Pt₃Pd₃Ge₂Si (space group #143)
functional: PBEsol
a-axis length: 6.511 Å
c-axis length: 3.632 Å

Cr₃W₃Os₂S₈ (space group #1)
functional: r2SCAN
formation enthalpy: -0.30 eV/atom

GeSi₃C (space group #160), cobalt at the silicon position (Co_Si) (site 3 of 6), 1 out of 18
functional: HSE06
electronic DOS in a window of about ±0.4 eV centered on the Fermi energy: 0.113 states/eV per atom

Sn5Te6 (space group C2/m), P substituting for Te (site 1 of 3), 1 in 18
functional: rVV10
electronic DOS in a window of about ±0.4 eV centered on the Fermi energy: 0.536 states/eV per atom

La₂Rh₃Ni (space group #166), silver at the rhodium position (Ag_Rh), 1 out of 12
functional: HSE06
electronic DOS in a window of about ±0.4 eV centered on the Fermi energy: 0.494 states/eV per atom

Cd3Y3PtCu2 (space group P-62m)
functional: r2SCAN
average volume per atom: 21.3 Å3/atom

Zr₂Zn₃ (1 0 0) (space group #127), 6.5 Å thick layer
functional: r2SCAN
average nearest-neighbor distance: 2.603 Å
separation of the film's two opposite outermost atomic planes: 5.197 Å
minimum interatomic distance: 2.487 Å

ordered K₀.₂₅Rb₀.₇₅Cl₂F (space group #139)
functional: rSCAN
theoretical band gap: 2.95 eV